Relaxed structures from a DFT study of Be on Ga's site at the As core of the perfect 60° dislocation in GaAs (F-43m)

They can include metastable forms and reference structures, such as a clean host or a free molecule. Learned potentials proposed many of the starting structures, and made any amorphous part.

The defect in the dipole's cell (As288BeGa287, charge +1), relaxed in r2SCAN:
576
Lattice="18.9511 -19.7375 -0.8986 22.6495 19.7375 0.508 0 0 16.0337" pbc="T T T"
As 24.823 -0.433 -0.229
As 23.009 -3.708 0.005
Ga 18.327 -2.876 -0.015
Ga 25.319 -2.871 0.011
Ga 23.181 -6.173 0.135
As 16.085 -3.752 0.074
As 20.648 -16.863 0.213
Ga 23.031 -16.03 0.21
As 23.192 -13.561 0.237
As 25.608 -10.276 0.228
Ga 20.929 -9.454 0.219
As 20.872 -6.991 0.156
As 27.959 -6.921 0.203
Ga 16.263 -6.193 0.216
As 30.338 -3.436 0.188
Ga 16.123 -16.037 0.269
As 16.276 -13.582 0.329
Ga 25.557 -12.769 0.251
Ga 18.581 -12.743 0.266
As 18.624 -10.285 0.266
Ga 27.955 -9.441 0.268
Ga 30.302 -5.993 0.271
Ga 14.068 -9.477 0.385
As 14.006 -7.056 0.388
Ga 11.583 -3.02 0.427
As 11.132 -0.631 0.383
As 11.784 -10.285 0.517
Ga 32.88 -2.741 0.496
Ga 9.475 -6.291 0.633
As 7.174 -7.038 0.741
As 40.43 -0.437 0.668
As 33.504 -0.32 0.742
Ga 35.914 0.444 0.697
As 36.46 2.868 0.841
As 9.402 -3.925 0.894
Ga 5.223 -2.877 0.933
Ga 32.14 3.97 1.012
Ga 34.444 7.048 0.964
As 5.719 -0.448 1.077
Ga 8.156 0.298 1.127
Ga 1.202 0.437 1.052
As 8.829 2.725 1.148
As 32.132 6.358 1.067
As 29.904 3.11 1.15
As 11.316 6.001 1.249
Ga 27.566 7.08 1.247
Ga 29.82 10.296 1.171
Ga 11.348 3.448 1.266
Ga 13.65 6.922 1.326
As 13.659 9.445 1.275
As 27.529 9.5 1.264
Ga 16.004 10.27 1.35
Ga 25.449 3.743 1.418
As 18.406 6.151 1.409
As 25.317 6.189 1.358
Ga 20.712 6.981 1.406
As 20.673 9.443 1.379
Ga 22.979 10.281 1.356
As 23.038 12.738 1.386
As 16.068 12.759 1.356
Ga 18.429 13.556 1.399
Ga 25.344 13.591 1.35
As 25.54 16.038 1.439
As 14.438 -0.536 1.536
As 16.25 2.835 1.462
As 23.212 2.859 1.508
Ga 18.553 3.685 1.493
As 18.629 16.021 1.462
Ga 21.006 16.862 1.47
As 21.361 -0.439 1.748
Ga 16.67 0.388 1.666
Ga 23.621 0.42 1.733
As 28.275 -0.358 1.775
As 19.508 -3.714 2.014
Ga 21.79 -2.881 1.979
As 26.602 -3.657 2.06
Ga 14.912 -2.92 2.053
Ga 28.95 -2.772 2.12
Ga 30.27 0.902 2.07
Ga 19.538 -16.026 2.223
Ga 22.043 -12.737 2.24
As 22.094 -10.269 2.227
Ga 24.426 -9.455 2.222
As 17.417 -7.012 2.222
As 24.389 -6.978 2.156
Ga 19.697 -6.171 2.151
Ga 26.717 -6.138 2.183
As 17.201 -16.885 2.262
As 19.711 -13.566 2.264
Ga 15.181 -12.729 2.346
As 29.12 -10.318 2.292
Ga 17.483 -9.46 2.274
As 31.478 -6.887 2.307
As 15.199 -10.294 2.375
Ga 12.86 -6.259 2.408
As 12.728 -3.849 2.398
Ga 10.637 -9.507 2.541
Ga 33.857 -6.124 2.455
As 34.019 -3.639 2.508
As 10.603 -7.113 2.602
Ga 36.457 -2.864 2.572
As 36.972 -0.432 2.691
Ga 39.354 0.418 2.679
Ga 6.098 -6.142 2.76
Be 8.475 -3.094 2.806
Ga 32.572 0.728 2.79
As 6.345 -3.732 2.871
Ga 35.463 3.791 2.864
As 35.539 6.213 2.948
As 2.276 -0.418 3.049
As 33.172 3.084 2.985
As 8.99 -0.888 3.097
Ga 4.66 0.426 3.077
As 5.21 2.858 3.11
Ga 7.66 3.617 3.136
Ga 30.998 7.119 3.093
Ga 28.764 3.905 3.171
As 7.762 6.11 3.161
As 28.719 6.312 3.233
Ga 10.14 6.89 3.232
As 30.966 9.518 3.151
As 12.664 2.705 3.305
Ga 12.489 10.319 3.257
Ga 26.406 10.321 3.283
As 26.455 12.757 3.334
Ga 13.118 0.232 3.411
As 26.6 2.913 3.428
Ga 14.982 3.634 3.422
As 14.878 6.121 3.354
As 21.885 6.16 3.415
Ga 17.205 6.964 3.399
Ga 24.166 7.011 3.365
As 17.182 9.442 3.363
As 24.123 9.462 3.352
Ga 19.511 10.262 3.382
As 19.577 12.729 3.401
Ga 21.908 13.564 3.397
Ga 24.448 16.884 3.445
As 19.765 2.857 3.522
Ga 22.041 3.703 3.496
As 22.11 16.022 3.466
As 17.893 -0.442 3.716
Ga 20.157 0.41 3.712
Ga 27.045 0.496 3.727
As 24.822 -0.433 3.78
As 23.009 -3.708 4.014
Ga 18.323 -2.876 3.993
Ga 25.319 -2.871 4.019
Ga 23.181 -6.173 4.144
As 16.078 -3.751 4.08
As 20.648 -16.863 4.22
Ga 23.03 -16.03 4.214
As 23.192 -13.561 4.245
As 25.608 -10.276 4.237
Ga 20.929 -9.454 4.228
As 20.872 -6.991 4.165
As 27.959 -6.921 4.212
Ga 16.262 -6.191 4.224
As 30.338 -3.436 4.197
Ga 16.123 -16.037 4.277
As 16.276 -13.582 4.338
Ga 25.557 -12.769 4.258
Ga 18.581 -12.743 4.274
As 18.624 -10.285 4.274
Ga 27.955 -9.441 4.277
Ga 30.302 -5.993 4.28
Ga 14.067 -9.479 4.394
As 14.006 -7.058 4.394
Ga 11.589 -3.018 4.407
As 11.096 -0.646 4.354
As 11.782 -10.284 4.522
Ga 32.88 -2.741 4.505
Ga 9.471 -6.31 4.626
As 9.38 -3.935 4.633
As 7.168 -7.046 4.734
As 40.43 -0.437 4.676
Ga 35.914 0.444 4.705
Ga 5.221 -2.877 4.843
As 33.504 -0.32 4.751
As 36.46 2.868 4.85
Ga 8.15 0.304 5.032
Ga 32.14 3.97 5.02
Ga 34.444 7.048 4.972
As 5.716 -0.452 5.083
Ga 1.202 0.437 5.056
As 8.826 2.726 5.139
As 32.132 6.357 5.074
As 29.904 3.11 5.158
Ga 29.817 10.29 5.176
Ga 11.348 3.447 5.268
As 11.315 6 5.256
Ga 13.65 6.922 5.334
Ga 27.564 7.077 5.254
As 13.659 9.444 5.283
As 27.526 9.497 5.271
Ga 25.343 13.592 5.347
Ga 25.448 3.742 5.426
As 18.405 6.151 5.417
As 25.315 6.187 5.366
Ga 20.712 6.981 5.414
As 20.673 9.443 5.387
Ga 16.003 10.27 5.358
Ga 22.978 10.281 5.362
As 23.037 12.738 5.392
As 16.068 12.759 5.364
Ga 18.428 13.556 5.407
As 25.538 16.039 5.427
As 14.431 -0.537 5.536
As 16.249 2.834 5.47
As 23.211 2.858 5.516
Ga 18.552 3.684 5.501
As 18.629 16.021 5.471
Ga 21.005 16.862 5.477
Ga 16.663 0.385 5.672
Ga 23.62 0.419 5.741
As 21.361 -0.44 5.757
As 28.275 -0.359 5.784
As 19.506 -3.715 6.021
Ga 21.788 -2.881 5.987
As 26.602 -3.658 6.068
Ga 14.899 -2.92 6.057
Ga 28.95 -2.773 6.129
Ga 30.27 0.902 6.079
Ga 19.538 -16.026 6.231
Ga 22.042 -12.737 6.248
As 22.094 -10.27 6.235
Ga 24.426 -9.456 6.23
As 17.416 -7.012 6.229
As 24.388 -6.978 6.165
Ga 19.696 -6.171 6.16
Ga 26.717 -6.139 6.191
As 17.201 -16.885 6.27
As 19.711 -13.566 6.273
As 29.12 -10.319 6.3
Ga 17.483 -9.46 6.282
As 31.478 -6.888 6.315
Ga 15.181 -12.73 6.355
As 15.198 -10.295 6.384
Ga 12.865 -6.263 6.415
As 12.712 -3.855 6.389
Ga 10.634 -9.506 6.544
Ga 33.857 -6.124 6.463
As 34.019 -3.639 6.516
As 10.603 -7.108 6.599
Ga 36.457 -2.864 6.58
Ga 8.482 -3.109 6.745
As 36.972 -0.432 6.699
Ga 39.354 0.418 6.688
Ga 6.083 -6.201 6.759
Ga 32.572 0.727 6.799
As 6.169 -3.773 6.866
Ga 35.462 3.79 6.873
As 33.172 3.084 6.993
As 35.539 6.213 6.956
As 9.042 -0.733 7.089
As 2.276 -0.417 7.056
Ga 4.656 0.429 7.076
As 5.208 2.859 7.116
Ga 7.659 3.608 7.137
Ga 30.998 7.117 7.101
Ga 28.763 3.905 7.179
As 7.763 6.104 7.167
As 28.719 6.312 7.241
Ga 10.14 6.888 7.239
As 30.964 9.517 7.158
As 12.664 2.708 7.312
Ga 12.489 10.318 7.266
Ga 26.397 10.307 7.29
As 26.433 12.742 7.34
Ga 13.137 0.24 7.422
As 26.599 2.912 7.437
Ga 14.983 3.637 7.43
As 14.878 6.123 7.362
As 21.883 6.158 7.424
Ga 17.206 6.965 7.407
Ga 24.162 7.006 7.374
As 17.182 9.443 7.371
As 24.116 9.455 7.36
Ga 19.511 10.263 7.39
As 19.578 12.729 7.409
Ga 21.909 13.564 7.404
Ga 24.457 16.886 7.442
As 19.764 2.856 7.531
Ga 22.04 3.701 7.505
As 22.116 16.022 7.47
As 17.891 -0.443 7.723
Ga 20.155 0.409 7.719
Ga 27.045 0.495 7.736
As 24.822 -0.434 7.788
As 23.008 -3.709 8.022
Ga 18.318 -2.877 7.999
Ga 25.318 -2.871 8.027
As 16.073 -3.75 8.084
As 20.648 -16.863 8.229
Ga 23.03 -16.03 8.222
As 25.609 -10.278 8.244
Ga 20.929 -9.454 8.236
As 20.871 -6.992 8.173
As 27.959 -6.921 8.22
Ga 16.262 -6.19 8.231
Ga 23.18 -6.174 8.152
As 30.338 -3.437 8.206
Ga 16.123 -16.037 8.286
As 16.276 -13.582 8.347
As 23.192 -13.562 8.253
Ga 25.558 -12.772 8.265
Ga 18.581 -12.743 8.283
As 18.623 -10.286 8.283
Ga 27.955 -9.442 8.285
Ga 30.302 -5.994 8.288
Ga 14.067 -9.48 8.402
As 14.006 -7.058 8.404
Ga 11.635 -3.014 8.42
As 11.129 -0.641 8.387
As 11.781 -10.282 8.528
Ga 32.881 -2.741 8.514
Ga 9.477 -6.361 8.637
As 7.164 -7.048 8.745
As 40.431 -0.437 8.684
Ga 35.914 0.444 8.715
As 9.459 -3.981 8.753
As 33.504 -0.319 8.76
Ga 5.185 -2.858 8.893
As 36.46 2.868 8.859
Ga 32.14 3.97 9.028
Ga 34.443 7.049 8.979
As 5.711 -0.441 9.09
Ga 8.137 0.325 9.074
Ga 1.202 0.437 9.065
As 32.131 6.357 9.083
As 8.823 2.739 9.153
As 29.903 3.111 9.167
Ga 29.817 10.283 9.185
Ga 11.353 3.45 9.279
As 11.315 6.002 9.265
Ga 13.65 6.922 9.342
Ga 27.564 7.075 9.262
As 13.659 9.444 9.291
As 27.524 9.495 9.279
Ga 25.448 3.741 9.435
As 18.405 6.151 9.426
As 25.315 6.186 9.374
Ga 20.711 6.98 9.423
As 20.672 9.443 9.395
Ga 16.004 10.27 9.366
Ga 22.976 10.28 9.371
As 23.034 12.737 9.401
As 16.068 12.759 9.372
Ga 18.43 13.556 9.415
Ga 25.339 13.588 9.359
As 25.516 16.04 9.443
As 16.25 2.835 9.478
As 23.211 2.858 9.525
Ga 18.553 3.685 9.509
As 18.632 16.02 9.478
Ga 21.009 16.862 9.483
As 14.439 -0.537 9.55
Ga 16.67 0.388 9.681
Ga 23.62 0.418 9.749
As 21.36 -0.44 9.764
As 28.275 -0.359 9.792
As 19.503 -3.715 10.028
Ga 21.786 -2.882 9.994
As 26.601 -3.658 10.076
Ga 14.917 -2.92 10.074
Ga 28.95 -2.773 10.137
Ga 30.27 0.903 10.087
Ga 19.539 -16.027 10.24
As 22.094 -10.27 10.244
Ga 24.426 -9.458 10.239
As 17.415 -7.011 10.238
As 24.389 -6.979 10.173
Ga 19.695 -6.17 10.168
Ga 26.717 -6.139 10.199
As 17.202 -16.885 10.279
As 19.712 -13.567 10.281
Ga 22.043 -12.738 10.257
As 29.12 -10.319 10.309
Ga 17.482 -9.459 10.29
As 31.479 -6.887 10.324
Ga 15.181 -12.729 10.364
As 15.197 -10.294 10.393
Ga 12.869 -6.261 10.425
As 12.733 -3.85 10.412
Ga 33.858 -6.124 10.472
As 34.022 -3.639 10.525
Ga 10.639 -9.516 10.559
As 10.611 -7.119 10.619
Ga 36.46 -2.864 10.589
As 36.973 -0.432 10.708
Ga 39.355 0.417 10.697
Ga 6.081 -6.208 10.775
Ga 8.467 -3.09 10.812
Ga 32.572 0.727 10.808
As 6.166 -3.777 10.883
Ga 35.461 3.793 10.881
As 33.171 3.084 11.002
As 35.537 6.216 10.965
As 9.047 -0.723 11.112
As 2.275 -0.416 11.066
Ga 4.655 0.432 11.094
As 5.208 2.861 11.126
Ga 30.998 7.117 11.11
Ga 7.656 3.616 11.154
Ga 28.763 3.905 11.188
As 7.762 6.109 11.178
As 28.719 6.311 11.25
Ga 10.141 6.889 11.249
As 30.965 9.517 11.168
As 12.665 2.708 11.322
Ga 12.489 10.318 11.275
Ga 26.397 10.306 11.299
Ga 13.14 0.239 11.434
As 26.599 2.912 11.445
Ga 14.985 3.637 11.439
As 14.878 6.123 11.371
As 21.883 6.158 11.432
Ga 17.206 6.965 11.416
Ga 24.163 7.006 11.382
As 17.182 9.443 11.38
As 24.115 9.455 11.368
Ga 19.511 10.263 11.399
As 19.578 12.729 11.418
As 26.432 12.741 11.35
Ga 21.908 13.563 11.414
As 19.764 2.856 11.539
Ga 22.04 3.701 11.513
As 22.11 16.022 11.483
Ga 24.446 16.888 11.462
As 17.894 -0.443 11.732
Ga 20.157 0.41 11.728
Ga 27.045 0.495 11.744
As 24.822 -0.434 11.797
As 23.008 -3.709 12.029
Ga 18.322 -2.877 12.012
Ga 25.318 -2.871 12.035
As 16.079 -3.75 12.102
As 20.648 -16.863 12.239
Ga 23.03 -16.031 12.235
Ga 20.929 -9.454 12.244
As 20.871 -6.992 12.181
As 27.959 -6.921 12.229
Ga 16.263 -6.191 12.241
Ga 23.18 -6.174 12.16
As 30.338 -3.436 12.214
Ga 16.123 -16.038 12.294
As 23.192 -13.562 12.263
Ga 25.558 -12.772 12.278
Ga 18.581 -12.743 12.291
As 18.623 -10.285 12.29
As 25.609 -10.278 12.254
Ga 27.955 -9.442 12.294
Ga 30.302 -5.993 12.296
As 16.276 -13.583 12.354
Ga 14.067 -9.477 12.412
As 14.007 -7.055 12.415
Ga 11.637 -3.013 12.44
As 11.136 -0.638 12.408
As 11.781 -10.28 12.546
Ga 32.881 -2.741 12.521
Ga 9.479 -6.36 12.652
As 40.431 -0.437 12.693
Ga 35.915 0.444 12.722
As 7.166 -7.047 12.759
As 9.464 -3.98 12.795
As 33.505 -0.32 12.768
Ga 5.19 -2.858 12.917
As 36.46 2.868 12.866
Ga 32.14 3.971 13.037
Ga 34.443 7.051 12.991
As 5.712 -0.44 13.103
Ga 8.137 0.326 13.103
Ga 1.202 0.437 13.077
As 32.131 6.359 13.092
As 8.823 2.74 13.166
As 29.903 3.111 13.176
Ga 29.818 10.284 13.195
Ga 11.354 3.45 13.29
As 11.315 6.002 13.274
Ga 27.565 7.076 13.271
As 13.659 9.445 13.3
As 27.525 9.496 13.289
Ga 25.448 3.742 13.443
As 18.405 6.151 13.434
As 25.315 6.187 13.383
Ga 13.65 6.923 13.351
Ga 20.712 6.981 13.431
As 20.672 9.443 13.404
Ga 16.004 10.27 13.375
Ga 22.977 10.28 13.38
As 23.036 12.738 13.41
As 16.069 12.759 13.381
Ga 18.43 13.556 13.425
Ga 25.341 13.589 13.372
As 16.25 2.836 13.487
As 23.211 2.859 13.533
Ga 18.553 3.685 13.518
As 18.632 16.02 13.489
As 25.52 16.04 13.456
Ga 21.01 16.862 13.498
As 14.441 -0.537 13.561
Ga 16.672 0.388 13.69
As 21.361 -0.44 13.773
As 28.275 -0.358 13.8
Ga 23.62 0.419 13.758
As 19.509 -3.715 14.038
Ga 21.79 -2.881 14.003
As 26.601 -3.657 14.084
Ga 14.909 -2.921 14.089
Ga 28.95 -2.772 14.145
Ga 30.27 0.903 14.095
Ga 19.539 -16.026 14.249
Ga 24.425 -9.455 14.247
As 17.417 -7.012 14.247
As 24.388 -6.978 14.181
Ga 19.697 -6.171 14.176
Ga 26.717 -6.138 14.208
As 17.201 -16.885 14.287
As 19.711 -13.566 14.289
Ga 22.043 -12.737 14.266
As 22.094 -10.27 14.252
As 29.12 -10.319 14.317
Ga 17.483 -9.46 14.299
As 31.478 -6.888 14.332
Ga 15.181 -12.729 14.371
As 15.199 -10.294 14.401
Ga 12.864 -6.255 14.435
As 12.722 -3.844 14.44
Ga 33.857 -6.124 14.48
As 34.02 -3.639 14.533
Ga 10.636 -9.502 14.575
As 10.606 -7.103 14.643
Ga 36.457 -2.864 14.597
As 36.972 -0.432 14.716
Ga 39.354 0.418 14.705
Ga 6.085 -6.202 14.792
Ga 32.572 0.728 14.815
As 6.175 -3.774 14.904
Ga 8.488 -3.105 14.876
Ga 35.462 3.79 14.889
As 33.172 3.084 15.01
As 35.539 6.213 14.973
As 9.036 -0.723 15.136
As 2.277 -0.416 15.076
Ga 4.657 0.428 15.112
As 5.21 2.858 15.137
Ga 30.999 7.12 15.12
Ga 7.66 3.607 15.172
Ga 28.764 3.906 15.197
As 7.763 6.104 15.189
As 30.966 9.521 15.179
As 12.665 2.708 15.333
As 28.72 6.314 15.259
Ga 10.14 6.888 15.259
Ga 12.489 10.318 15.283
Ga 26.398 10.308 15.309
Ga 13.138 0.237 15.444
Ga 14.983 3.637 15.448
As 14.879 6.123 15.38
As 21.883 6.158 15.441
Ga 17.206 6.966 15.424
Ga 24.163 7.006 15.391
As 17.183 9.443 15.388
As 24.117 9.456 15.377
Ga 19.512 10.263 15.408
As 19.579 12.729 15.427
As 26.435 12.743 15.362
Ga 21.91 13.565 15.424
As 19.765 2.857 15.548
As 26.6 2.913 15.454
Ga 22.041 3.702 15.522
As 22.118 16.022 15.495
Ga 24.46 16.887 15.482
As 17.894 -0.442 15.742
Ga 20.157 0.41 15.737
Ga 27.045 0.496 15.753
